Computed values

With PBEsol ΔSCF on r2SCAN+rVV10 geometries, we obtain for a surface Ru atom (bonded to 9 Ru, and to Si of the adsorbate; level with the adsorbate-free surface's top heavy atom; one of 3 alike) beside intact adsorbed SiF2 on bare Ru(0001) (coverage 0.99 per nm²) (remark: its lab check passed, but had no case like this) a core-level Ru 3d5/2 binding energy (from the Fermi level, calibrated to one measured line) of 279.58 eV and a core-level Ru 3d5/2 binding-energy shift (relative to the substrate's own line) of -0.41 eV.